Simulation summary

## Ag3VSSe3 in R3m, no. 160
GGA-PBEsol results
elastic Debye temperature: 162.4 K

## Zn3HgS3Se in Pm, no. 6
SevenNet-l3i5 (machine-learned potential) results
elastic Debye temperature: 238.8 K

## MgSc2Au in P4/mmm
HSE results
elastic Debye temperature: 328.2 K

## ScAgCuAl in F-43m, no. 216
GGA-PBEsol results
elastic Debye temperature: 324.8 K

## YCuP in P-6m2, no. 187
GGA-PBEsol results
elastic Debye temperature: 476.5 K

## VPt in P4/mmm, no. 123
GGA-PBEsol results
elastic Debye temperature: 451.7 K

## BeZn2S3 in P3m1, no. 156
GGA-PBEsol results
elastic Debye temperature: 419.9 K

## K3Mg2BiO6 in C2/m
GGA-PBEsol results
elastic Debye temperature: 460.3 K

## V4AlMo3 in Fmmm, no. 69
HSE results
elastic Debye temperature: 472.0 K

## WMoRu3Rh3 in Amm2
GGA-PBEsol results
elastic Debye temperature: 514.6 K

## WMo3N4 in Pmm2, no. 25
GGA-PBEsol results
elastic Debye temperature: 620.3 K

## MgHgZn2S4 in P-4m2, no. 115
HISS results
elastic Debye temperature: 290.1 K

## AuBiOTe in Cmme, no. 67
GGA-PBEsol results
elastic Debye temperature: 189.9 K

## LaNi2PO in Cmcm
GGA-PBEsol results
elastic Debye temperature: 451.5 K

## HfSi3O8 in C2/m, no. 12
GGA-PBEsol results
elastic Debye temperature: 820.5 K

## SrAl2S2Se2 in Cccm, no. 66
PET-OMat-S+D3(BJ) (machine-learned potential) results
elastic Debye temperature: 293.2 K

## Pb2CaSnTe4 in P2/m, no. 10
GGA-PBEsol results
elastic Debye temperature: 197.3 K

## hcp metallic silver
GGA-PBEsol results
elastic Debye temperature: 238.8 K
observed: Ag (3-layer polytype, Fm-3m): Debye temperature 215 K (calorimetric, fitted where Cm = half of 3R)

## LiMg2NTe in P4/mmm
GGA-PBEsol results
elastic Debye temperature: 480.9 K

## Hf2SnSiO8 in Cmm2, no. 35
BEEF-vdW results
elastic Debye temperature: 561.4 K

## LaAgNiZn in R3m, no. 160
GGA-PBEsol results
elastic Debye temperature: 231.0 K

## RhPdZnAl in P4mm
HSE results
elastic Debye temperature: 391.7 K

## BaAuCu in P-6m2, no. 187
BLYP results
elastic Debye temperature: 175.9 K

## Ba2ZnAl in P4/mmm, no. 123
HSE results
elastic Debye temperature: 196.2 K

## Cu5Ga in Cmmm, no. 65
GGA-PBEsol results
elastic Debye temperature: 340.8 K

## VNiSi in P63/mmc, no. 194
HSE results
elastic Debye temperature: 509.9 K

## Li2TeF6 in P-31m, no. 162
GGA-PBEsol results
elastic Debye temperature: 404.9 K

## La2IrAg in P4/mmm, no. 123
GGA-PBEsol results
elastic Debye temperature: 178.1 K

## GaAl3PSb3 in R3m, no. 160
GGA-PBEsol results
elastic Debye temperature: 295.3 K

## Cd2MgS2Te in Imm2
GGA-PBEsol results
elastic Debye temperature: 204.9 K

## RbCa2TaO5 in Immm, no. 71
HSE results
elastic Debye temperature: 463.3 K

## Cs4Sn3PbSb4 in P3m1, no. 156
PET-MAD-S 1.6 (machine-learned potential) results
elastic Debye temperature: 136.2 K